Calculated properties

fluorite TiO<sub>2</sub> (Fm-3m, cubic) was studied in PBEsol, where its electron effective mass equals 0.68 m_e. As measured, TiO2 (anatase, I41/amd) has an electron mass of 1 m_e (single crystal).